According to optB88-vdW//r2SCAN+rVV10, H2 adsorbed on amorphous WO3 with 4.1 OH per nm² (a model of tungsten's native oxide), carrying the product of O-H* + Mo(NtBu)2(NMe2)2 → O-Mo(NtBu)2(NMe2)* + HNMe2 (1.46 nm² cell) (remark: not checked against measurements; one patch of a glass that a learned potential made; the precursor's own reaction is doubtful) has a molecular adsorption energy, E(surface + molecule) − E(surface) − E(molecule) of -0.14 eV. According to r2SCAN+rVV10, RuO4 adsorbed on a full inhibitor layer of methanesulfonic acid (bound by MeSO3H → CH3SO3* + ½ H2; 5.6 per nm²), less one molecule per cell, on clean TiN(100) (1.78 nm² cell) (remark: not checked against measurements) has a molecular adsorption energy, E(surface + molecule) − E(surface) − E(molecule) of -4.67 eV. At the r2SCAN+rVV10 level, H2 adsorbed on a full inhibitor layer of dichlorodimethylsilane (bound by SiMe2Cl2 + H* → SiC2H6Cl* + HCl; 2.8 per nm²) on OH-terminated amorphous SiO$_2$ (4.1 OH nm⁻²) (1.45 nm² cell) (remark: this method missed its lab check on layers' densities and losses; one patch of a glass that a learned potential made; the slab has a lower form) shows a molecular adsorption energy, E(surface + molecule) − E(surface) − E(molecule) of -0.06 eV. At the rev-vdW-DF2//r2SCAN+rVV10 level, bis(cyclopentadienyl)dimethylhafnium adsorbed on a full inhibitor layer of aniline (bound by aniline → C6H6N* + ½ H2; 2.7 per nm²), less one molecule per cell, on bare W(110) slab (1.48 nm² cell) (remark: not checked against measurements) shows a molecular adsorption energy, E(surface + molecule) − E(surface) − E(molecule) of -0.93 eV.